DFT results

amorphous form of InGaZnO4, O atom (bonded to 3 In and 1 Ga; 3.61 Å from the defect) at an O vacancy holding one H (charge +1; as H on metal; the missing O was bonded to 1 In and 3 Zn; nearest metals Zn at 1.9 Å, Zn at 2.0 Å, In at 2.0 Å, Zn at 2.8 Å and Zn at 3.3 Å); DFT (r2SCAN) (remark: not checked against measurements; a learned potential made the glass; includes a lasting rearrangement of the glass; without the cell's charged background, about 0.2 eV higher per unit of positive charge; with the core hole its sign may differ); initial-state O 1s core-level shift (CLS) from the mean O binding energy in the defect-free film: -0.01 eV; initial-state chemical shift of the O 1s XPS binding energy from the same atom's defect-free value: -0.01 eV